r²SCAN+rVV10 predicts that the reaction [C5H12O2Si]H* + RuO4 → [C5H12O2Si]ORuO2(OH)* at a full inhibitor layer of trimethoxy(propyl)silane (bound by Si(nPr)(OMe)3 + H* → SiC5H13O2* + CH4O; 2.8 per nm²), less one molecule per cell, on amorphous SiO$_2$ with 4.1 OH/nm² (1.45 nm² cell) (remark: not checked against measurements; one patch of a glass that a learned potential made; the slab has a lower form) has an apparent barrier (transition state vs. separated reactants) of 0.26 eV, an activation barrier from the adsorbed state of 0.95 eV and a final-state energy with products adsorbed, relative to reactants at infinite separation of -1.74 eV.
r²SCAN+rVV10 gives the reaction Si-O + NH3 → Si-NH2 + H-O of one molecule with one Si-O bond in fluorine-doped silicate glass (SiOF) with 7 at% F (Si$_{36}$F$_8$O$_{68}$ supercell) (mean over 3 typical bonds) (remark: barely checked against measurements; the glass is a bond-switching model; probably about 0.2 eV too low, to judge by coupled cluster on molecules) an E(TS) − E(free molecule) − E(empty glass) of 1.47 eV.
optB88-vdW//r²SCAN+rVV10 predicts that the reaction [C5H7O2]* + Ru(PhEt)(Et-chd) → [C5H7O2]Ru(PhEt)* + Et-chd (Ru(PhEt)(Et-chd) = (1-ethyl-1,4-cyclohexadiene)(ethylbenzene)ruthenium) at a full inhibitor layer of acetylacetone (enol) (bound by Hacac → C5H7O2* + ½ H2; 2.5 per nm²), less one molecule per cell, on bare Ru(0001) slab (1.57 nm² cell) (remark: not checked against measurements; from a constrained structure, not a true saddle; the constraint may raise the top; the true top may be higher) has an apparent barrier (transition state vs. separated reactants) of 1.04 eV and an activation barrier from the adsorbed state of 2.39 eV.
rev-vdW-DF2//r²SCAN+rVV10 predicts that the reaction MoCl5 → MoCl4* + Cl* at a full inhibitor layer of N,N-dimethylaniline (bound by PhNMe2 → C8H10N* + ½ H2; 2.0 per nm²), less one molecule per cell, on bare W(110) slab (1.48 nm² cell) (remark: not checked against measurements) has an apparent barrier (transition state vs. separated reactants) of -6.10 eV, an activation barrier from the adsorbed state of 0.16 eV, an E$_{TS}$(inhibited) − E$_{TS}$(uninhibited), each at its best site of 0.04 eV and a final-state energy with products adsorbed, relative to reactants at infinite separation of -6.12 eV.
RPBE//r²SCAN+rVV10 gives the reaction MoO2(acac)2 → C10H13MoO6* + H* (by C-H scission; MoO2(acac)2 = bis(acetylacetonato)dioxomolybdenum) on bare Mo(110) slab (1.54 nm² cell) (remark: r2SCAN+rVV10 missed its lab check on barriers; other bonds change too) an apparent barrier (transition state vs. separated reactants) of -2.54 eV and a largest on-path barrier, referenced to a local minimum along the path of 0.22 eV.
HSE06-D3(BJ)//r²SCAN+rVV10 gives the reaction TiCl4 → TiCl3* + Cl* (with one of the surface's OH pulled off it and onto the Ti, so that the unit has no bond to the surface) on Cu2O(100) with 5.6 bridging OH per nm² (a model of copper's native oxide) (1.43 nm² cell) (remark: r2SCAN+rVV10 missed its lab check on barriers) an apparent barrier (transition state vs. separated reactants) of -1.25 eV.
optB88-vdW//r²SCAN+rVV10 gives the reaction RuO4 → RuO4* (in which the surface's Si-N bond parts) at a full inhibitor layer of 2,2,6,6-tetramethyl-3,5-heptanedione (enol) (bound by Hthd + NH2* → C11H19O2* + NH3; 1.7 per nm²) on amorphous Si$_3$N$_4$ with 4.3 NH$_2$ and 4.3 NH per 100 Å² of surface (1.16 nm² cell) (remark: not checked against measurements; a structure isn't fully relaxed; from a constrained structure, not a true saddle; its edge-sharing tetrahedra may be unusually reactive; its electronic state is in doubt; one patch of a glass that a learned potential made; other bonds change too; the slab has a lower form) an apparent barrier (transition state vs. separated reactants) of 3.20 eV, an activation barrier from the adsorbed state of 3.86 eV and an E$_{TS}$(inhibited) − E$_{TS}$(uninhibited), each at its best site of 3.01 eV.
rev-vdW-DF2 on r²SCAN+rVV10 geometries predicts that the reaction Si-N + H2O → Si-OH + H-N of one molecule with one Si-N bond in a-SiCN:H with 21 at.% H (modeled as Si$_{46}$N$_{32}$C$_{26}$H$_{28}$) (at one 1.79 Å bond picked as typical, with the attacked Si bonded to 4 N, and the leaving N to 3 Si at angles of 115° and 124° to the bond) (remark: barely checked against measurements; the glass is a bond-switching model; this glass's gap and easiest reactions may be those of defects; probably about 0.2 eV too low, to judge by coupled cluster on molecules) has an E(TS) − E(free molecule) − E(empty glass) of 1.80 eV.
rev-vdW-DF2//r²SCAN+rVV10 predicts that the reaction [C5H9O2]* + MoCl5 → Cl* + [C5H9O2]MoCl4* at a full inhibitor layer of pivalic acid (bound by tBuCOOH + OH* → C5H9O2* + H2O; 3.6 per nm²) on amorphous Al$_2$O$_3$ with 7.2 OH/nm² (1.11 nm² cell) (remark: not checked against measurements; from a constrained structure, not a true saddle; one patch of a glass that a learned potential made; the slab has a lower form) has an apparent barrier (transition state vs. separated reactants) of 3.32 eV and an activation barrier from the adsorbed state of 3.68 eV.
rev-vdW-DF2//r²SCAN+rVV10 gives the reaction SiH3(NiPr2) → C6H16NSi* + H* (by C-H scission; SiH3(NiPr2) = (diisopropylamino)silane) at a full inhibitor layer of butanethiol (bound by BuSH → C4H9S* + ½ H2; 6.1 per nm²), less one molecule per cell, on bare Cu(111) slab (1.48 nm² cell) (remark: not checked against measurements) an apparent barrier (transition state vs. separated reactants) of 2.50 eV, an activation barrier from the adsorbed state of 2.97 eV and an E$_{TS}$(inhibited) − E$_{TS}$(uninhibited), each at its best site of 2.16 eV.
optB88-vdW//r²SCAN+rVV10 gives the reaction Mo(PhEt)2 → C16H19Mo* + H* (by C-H scission, on the surface's metal atoms; Mo(PhEt)2 = bis(ethylbenzene)molybdenum) at a full inhibitor layer of acetylacetone (enol) (bound by Hacac → C5H7O2* + ½ H2; 3.4 per nm²), less one molecule per cell, on clean TiN(100) (1.78 nm² cell) (remark: not checked against measurements; its electronic state is in doubt) an apparent barrier (transition state vs. separated reactants) of 1.16 eV, an activation barrier from the adsorbed state of 2.12 eV and an E$_{TS}$(inhibited) − E$_{TS}$(uninhibited), each at its best site of 1.27 eV.
HSE06-D3(BJ)//r²SCAN+rVV10 gives the reaction O-H* + HfCl4 → O-HfCl3* + HCl at a full inhibitor layer of benzenethiol (bound by PhSH + OH* → C6H5S* + H2O; 4.2 per nm²) on amorphous HfO2 with 6.7 OH per nm² (1.19 nm² cell) (remark: not checked against measurements; from a constrained structure, not a true saddle; one patch of a glass that a learned potential made; other bonds change too) an apparent barrier (transition state vs. separated reactants) of 1.18 eV, an activation barrier from the adsorbed state of 1.95 eV and an E$_{TS}$(inhibited) − E$_{TS}$(uninhibited), each at its best site of 2.95 eV.
optB88-vdW//r²SCAN+rVV10 predicts that the reaction HfCl4 → HfCl3* + Cl* at a full inhibitor layer of acetic acid (bound by AcOH + OH* → C2H3O2* + H2O; 5.7 per nm²) on w-CoO(0001) with a bridging OH density of 5.7 × 10¹⁴ cm⁻² (Co native oxide model) (1.40 nm² cell) (remark: not checked against measurements; an unconfirmed saddle; this method nearly closes the oxide's gap) has an apparent barrier (transition state vs. separated reactants) of 0.88 eV, an activation barrier from the adsorbed state of 1.41 eV and an E$_{TS}$(inhibited) − E$_{TS}$(uninhibited), each at its best site of 3.44 eV.
rev-vdW-DF2//r²SCAN+rVV10 gives the reaction N-H* + MoOF4 → N-MoOF3* + HF on AlN(0001) with 3/4 ML NH$_2$ and 1/4 ML NH$_3$ on the top-layer Al atoms (1.00 nm² cell) (remark: r2SCAN+rVV10 missed its lab check on barriers; an unconfirmed saddle; other bonds change too; the polar slab has an unscreened field; the saddle may be that of another motion) an apparent barrier (transition state vs. separated reactants) of -0.26 eV.
r²SCAN on r²SCAN+rVV10 geometries gives the reaction Si-O + H2 → Si-H + H-O of one molecule with one Si-O bond in SiO$_2$ glass with six Si atoms per OH group (represented by Si$_{36}$O$_{75}$H$_6$) (mean over 3 typical bonds) (remark: barely checked against measurements; the glass is a bond-switching model; probably about 0.2 eV too low, to judge by coupled cluster on molecules) an E(TS) − E(free molecule) − E(empty glass) of 2.73 eV and a ΔE‡ relative to the molecule's lowest minimum beside the bond of 2.40 eV.
optB88-vdW//r²SCAN+rVV10 predicts that the reaction MoO2Cl2 → MoO2Cl* + Cl* at a full inhibitor layer of acetic acid (bound by AcOH → C2H3O2* + H*; 3.2 per nm²), less one molecule per cell, on clean C54-TiSi$_2$(001) surface (1.57 nm² cell) (remark: not checked against measurements; its electronic state is in doubt; the slab has a lower form) has an apparent barrier (transition state vs. separated reactants) of -2.96 eV and a final-state energy with products adsorbed, relative to reactants at infinite separation of -3.21 eV.
rev-vdW-DF2//r²SCAN+rVV10 gives the reaction O-H* + HfCl4 → O-HfCl3* + HCl at a full inhibitor layer of acetic acid (bound by AcOH + OH* → C2H3O2* + H2O; 4.1 per nm²), less one molecule per cell, on Mo native oxide, modeled as a-MoO$_3$ with 4.1 OH/nm² (1.46 nm² cell) (remark: not checked against measurements; a structure isn't fully relaxed; from a constrained structure, not a true saddle; one patch of a glass that a learned potential made; the reference layer relaxed to a lower form; the true top may be higher) an apparent barrier (transition state vs. separated reactants) of -0.55 eV, an activation barrier from the adsorbed state of 0.30 eV and an E$_{TS}$(inhibited) − E$_{TS}$(uninhibited), each at its best site of -0.06 eV.
PBE0-D3(BJ) on r²SCAN+rVV10 geometries predicts that the reaction Si-H + HF → Si-F + H2 of one molecule with one Si-H bond in Si$_{52}$N$_{56}$H$_{16}$ model of Si-rich a-SiN:H with 13% hydrogen content (at one 1.47 Å bond picked as typical, with the attacked Si bonded to 1 H and 3 N, and the leaving H to 1 Si) (remark: barely checked against measurements; the glass is a bond-switching model; probably about 0.2 eV too low, to judge by coupled cluster on molecules) has an E(TS) − E(free molecule) − E(empty glass) of 1.25 eV and a ΔE‡ relative to the molecule's lowest minimum beside the bond of 0.98 eV.
optB88-vdW//r²SCAN+rVV10 predicts that the reaction Ru(tmm)(CO)3 → Ru(tmm)(CO)2* + CO (Ru(tmm)(CO)3 = tricarbonyl(trimethylenemethane)ruthenium) at a full inhibitor layer of butanethiol (bound by BuSH + OH* → C4H9S* + H2O; 3.8 per nm²) on amorphous RuO$_2$ film on Ru(0001) bearing 3.8 OH/nm² (model of the native oxide on Ru) (1.57 nm² cell) (remark: not checked against measurements; a higher saddle may lie on the way; from a constrained structure, not a true saddle; its electronic state is in doubt; one patch of a glass that a learned potential made; other bonds change too; the true top may be higher) has an apparent barrier (transition state vs. separated reactants) of 2.38 eV, an activation barrier from the adsorbed state of 3.17 eV and an E$_{TS}$(inhibited) − E$_{TS}$(uninhibited), each at its best site of 2.09 eV.